First-principles data

RPBE on rescaled r²SCAN geometries predicts that the complex of an interstitial H atom and a substitutional S_Cu defect in Cu in Fm-3m (108-atom host supercell) (remark: not checked against measurements) has an E_bind for the most energetically favourable geometry found (positive if bound) of 0.040 eV.